| crystal | system | functional | remark | result |
|---|---|---|---|---|
| a-In–Ga–Zn–O with cation ratio In:Ga:Zn = 1:1:4 | O atom (of a hydroxyl; neighbours Zn at 2.03 Å (which has 4 O), Zn at 2.12 Å (5 O), In at 2.14 Å (5 O); H at 0.995 Å; 1.0 Å from the defect) at interstitial H (charge +1; as a hydroxyl; nearest metals Zn at 2.4 Å, Zn at 2.4 Å, Zn at 2.4 Å, Zn at 2.6 Å and In at 2.7 Å), smeared by 1 eV, energy axis anchored to the peak position measured for ZnO | r²SCAN with half a core hole | such values missed their lab check; a learned potential made the glass; includes a lasting rearrangement of the glass | O K-edge onset energy (σ = 0.25 Mb) 533.07 eV; O K-edge XAS centroid (528–548 eV) 540.47 eV; X-ray absorption peak energy Ep (O K edge, 1st of 2 peaks) 541.5 eV; absorption peak position E_peak at the O K edge (peak 2 of 2) 545.2 eV |
| Ni at the Mo(110)/TaN(0001) coincidence interface with N-terminated WC-type TaN | 1.05 nm² of interface per solute atom, surface cell ratio 15:14, relative rotation 0.4°, residual TaN strain 1.4% / -0.7% | PBEsol | not checked against measurements; an idealized interface, with no sites tried inside the TaN | ΔE_seg for the most stable segregation site, bulk Mo substitutional reference (negative = attractive) -0.53 eV |